Computed values

We ran GGA-PBE on the (001) surface of karrooite (MgTi2O5) in Cmcm (5.1 Å film) and found that its valence band maximum below the vacuum level is 6.01 eV.
When I substituting for S in a sheet of HfS2 (1 in 24) is calculated with HSE06 (remark: doubtful), the valence band maximum below the vacuum level is 4.92 eV.
We ran LDA on α-quartz silica(0001) in P3221, No. 154 (5.5-Å-thick slab) and found that its valence band maximum below the vacuum level is 8.52 eV. Measurements on SiO2 (amorphous) find an ionisation energy of 9.4 eV.
We ran r²SCAN on trigonal Mg2CdZn3O6(10-10) in P31m, No. 157 (5.0-Å-thick slab) and found that its valence band maximum below the vacuum level is 5.95 eV.